rhombohedral Hg$_3$Te$_2$At$_2$ (R$\bar{3}$m) by r2SCAN+rVV10 → volume per atom 38 Å3/atom
rhombohedral NaLiLu$_2$Te$_4$ (R$\bar{3}$m) by HSE06 → calculated band-gap energy 1.8 eV
tetragonal Cs$_5$At$_4$Cl (P4/m), no spin by r2SCAN+rVV10 → crystallographic density D$_x$ 5.47 g/cm3
layered LiCoO2 (R-3m) by r2SCAN → net spin moment 0.0 μB per atom
trigonal Ni$_2$FeCl$_6$ (P$\bar{3}$1m) by PBE → volume per atom 24 Å3/atom
tetragonal LiCrSe$_2$ (I4$_1$/amd) by PBE → heat of formation -0.7 eV per atom
tetragonal ZrH$_4$Si$_2$O$_4$ (P$\bar{4}$m2) by r2SCAN+D4 → volume per atom 15 Å3/atom
orthorhombic CsNaThF$_6$ (Amm2) by HSE06 → volume per atom 22 Å3/atom
monoclinic Hg$_3$Au$_2$S$_4$ (C2/c) by r2SCAN+rVV10 → net spin moment 0.0 μB per atom
monoclinic KGe$_2$N$_3$ (C2/c) by r2SCAN → heat of formation -0.3 eV per atom
Zr2TiI6 (P-3m1) by r2SCAN+rVV10 → net spin moment 0.0 μB per atom
Ca2Au6Zn11 (R-3m) by r2SCAN → volume per atom 17 Å3/atom